DFT results

According to MS0, MgSc2HfO6 (space group R3) (remark: doubtful) has an electron effective mass m* of 2.15 m0.
At the GW (G0W0 from r2SCAN) level, RbVBr6 (space group F-43m) (on the lattice of CsVBr6) shows a calculated electronic band gap of 2.33 eV.